crystal & theory & remark & thermochemical threshold energy at 0 K [eV] \\
\hline
gas-phase dissociative ionization e⁻ + SiH2(OMe)2 → SiH(OMe)2 + H⁺ + 2 e⁻ & r²SCAN-D4//ωB97X-D3(BJ) & not checked against measurements & 17.42 \\